Compound & Symmetry & System & Theory & Average volume per atom [Å³/atom] \\
\hline
monoclinic ScMo5 intermetallic & No. 12 & +1.5% (001) biaxial strain & r2SCAN+SOC & 16.6 \\
rhombohedral Ge7Si4Sn3 & No. 160 & - & PBEsol & 24.3 \\